MnIrCoAl [P4/nmm] by PBEsol -> atomic volume 12.5 A^3/atom